First-principles data

crystal & space group & functional & Al 3p contribution to N(E$_{F}$) in states per eV per Al atom \\
\hline
Mg3Al11 & Immm & DFT (r2SCAN) & 0.30 \\